Computed values

Compound & Space group & Case & Method & Remark & Result & expt. \\
\hline
TiNiSi2 & P4/mmm & neutral Si vacancy (site 2 of 2), 32-atom cell, from the pure elements & SevenNet-0 (machine-learned potential) & doubtful: it relaxed to a cell whose proportions differ from the given one's by over 8% & formation enthalpy -3.5 eV & - \\
B4N3P & R-3m & - & HSE06@PBE & - & computed lowest direct band-gap energy E$_{dir}$ 3.947 eV & - \\
rhombohedral Bi$_{2}$Se$_{3}$ & #166 & free-standing 2D crystal, 1 ML & PET-OMat-S+D3(BJ) (machine-learned potential) & - & ΔE$_{f}$ -0.3 eV/atom & - \\
Cu$_{5}$Mg$_{3}$(0 1 0) slab & #38 & 17.9 Å thick film & GGA-PBE & - & computed bandgap 0.0 eV & - \\
WTi(0 1 0) slab & #65 & 9.0 Å thick film & GGA-PBEsol & - & average nearest-neighbour interatomic distance 2.657 angstrom; extent of the slab's atomic coordinates along the surface normal 6.768 angstrom; min. internuclear distance 2.600 angstrom & - \\
corundum-type Ti$_{2}$O$_{3}$(0001) slab & #167 & 9.3 Å thick film & GGA-PBE & - & WF 3.0 eV & Ti2O3 (R-3c): work function 3.9 eV (single crystal, (10-12) face, UHV cleaved) \\
alpha-Al$_{2}$S$_{3}$ & - & neutral missing Al atom (v$_{Al}$) (5-fold site), 30-atom cell, Al-rich growth conditions & PBE+D3 & doubtful: it includes the strain energy of another functional's geometry & formation enthalpy 5.4 eV & - \\
Se & P3121 & Sb substituting for Se, under -1% of biaxial strain in the (0001) plane, 1 in 27 & r2SCAN meta-GGA & doubtful: it includes the strain energy of another functional's geometry & ΔE$_{sub}$ -0.4 eV & - \\
ordered Mg$_{0.375}$Zn$_{0.5}$Cd$_{0.125}$S & #6 & - & DFT-LDA & - & ΔE$_{f}$ -1.1 eV/atom & - \\
Cu$_{5}$Au$_{2}$Pd & #123 & - & r2SCAN meta-GGA & - & ΔE$_{f}$ -0.1 eV/atom & - \\
Si4H & - & sheet, with Cl for the outermost H & SCAN & - & electron affinity χ 4.9 eV & - \\
AlGaInN$_{3}$ & #156 & neutral Al antisite on the Ga site (Al$_{Ga}$) (site 1 of 2), periodic cell with 36 atoms & GGA-PBEsol & - & average nearest-neighbor outward relaxation at the defect site -0.048 angstrom; greatest distance moved by any host atom 0.049 angstrom & - \\